Simulation summary

P replacing Ti at the Ta-terminated WC-type TaN(0001)/C54 TiSi2(001) coincidence interface (one solute atom per 1.38 nm², matched at 7:19 surface cells, rotated by 4.2°, TaN strained by -1.2% and -1.8%, with a the shortest axis and c the longest) was studied in DFT-PBEsol (remark: the same calculation in r2SCAN missed its lab check; an idealized interface, with no sites tried inside the TaN; may depend strongly on the coverage; the conductor would break within itself first), where its effect of solute on work of separation, per solute atom, Rice-Wang (positive = cohesion-enhancing, negative = embrittling), TaN-side fracture surface carrying the solute equals -1.98 eV.
Within RPBE, Co_Al substitutional defect at the coincidence-site interface of NiAl(110) and cubic (3C) SiC(111) with Si termination (one solute atom per 1.16 nm², matched at 10:14 surface cells, rotated by 10.9°, SiC strained by 1.4% and -0.6%) (remark: the same calculation in r2SCAN missed its lab check; an idealized interface, with no sites tried inside the SiC) is found to have an effect of solute on work of separation, per solute atom, Rice-Wang (positive = cohesion-enhancing, negative = embrittling), NiAl-side fracture surface carrying the solute of 0.28 eV.